amorphous HfO2 with 6.7×10¹⁴ OH/cm², reaction O-H* + Hf(OiPr)4 → O-Hf(OiPr)3* + iPrOH (Hf(OiPr)4 = tetraisopropoxohafnium) at a full inhibitor layer of bis(dimethylamino)dimethylsilane (bound by SiMe2(NMe2)2 + H* → SiC4H12N* + C2H7N; 1.7 per nm²), less one molecule per cell,, 1.19 nm² cell, gas at 10 Pa | transition-state theory on HSE06-D3(BJ)//r2SCAN+rVV10 (remark: not checked against measurements; crowded by its periodic images; one patch of a glass that a learned potential made; with estimated vibrations) | Arrhenius activation energy of the reaction from the adsorbed state (250 °C) 0.33 eV | log10 of the rate constant of the reaction from the adsorbed state in s⁻¹ (250 °C) 10.0
Ru (0001), bare, reaction Ru(C6H6)(chd) → Ru(chd)* + C6H6* (Ru(C6H6)(chd) = (benzene)(1,3-cyclohexadiene)ruthenium) at a full inhibitor layer of aniline (bound by aniline → C6H6N* + ½ H2; 1.9 per nm²), 1.57 nm² cell | optB88-vdW//r2SCAN+rVV10 (remark: not checked against measurements; a higher saddle may lie on the way; from a constrained structure, not a true saddle; the inhibitors move aside, over an unknown barrier; the top may be a constrained point on the way into the layer) | transition-state energy (relative to the separated reactants) -0.12 eV | shift of the transition-state energy by the inhibitor (inhibited less uninhibited surface, each at its best site) 2.27 eV